First-principles data

## chlorinated rutile TiO2(110), with 2.6 terminal Cl and 2.6 bridging Cl per nm², surface Ti atom (bonded to 5 O, and to Br of the adsorbate; 2.4 Å below the adsorbate-free surface's top heavy atom) beside reacted HBr (split into Br (on Ti) and H (on O)), surface coverage 0.87 nm⁻²
r2SCAN on r2SCAN+rVV10 geometries results
remark: other products may be lower; less sure, as electrons probably drifted into a level that the hole pulls down
atoms-in-molecules (AIM) charge on Ti with the core vacancy present and its charge counted: 2.01 e

## bare (001) surface of C54-TiSi2, surface Ti atom (bonded to 8 Si, and to Si and Br of the adsorbate; level with the adsorbate-free surface's top heavy atom; one of 2 alike) beside reacted SiBr4 (split into Br2Si (on Si and Ti) and 2 × Br (on Ti)), surface coverage 0.64 nm⁻²
r2SCAN on r2SCAN+rVV10 geometries results
remark: the thin slab distorts; the surface is metastable, as it has a lower form; other products may be lower
Ti Bader charge (ground state): 1.27 e
atoms-in-molecules (AIM) charge on Ti with the core vacancy present and its charge counted: 0.86 e
highest minus lowest initial-state Ti 2p3/2 core-level shift (CLS) among like atoms: 0.11 eV